First-principles data

bare Mo(110), reaction SiMe3(NEt2) → SiMe3* + NEt2* (SiMe3(NEt2) = (diethylamino)trimethylsilane), 1.12 nm² cell
functional: RPBE//r2SCAN+rVV10
remark: not checked against measurements
energy of the adsorbed products relative to the separated reactants: -0.04 eV

surface decomposition of SiBrCl* to SiBr* + Cl* on the Si termination of Mo3Si(110)
functional: r2SCAN+rVV10//rev-vdW-DF2
remark: not checked against measurements
reaction energy relative to isolated adsorbed species, without coadsorbate interactions: 0.03 eV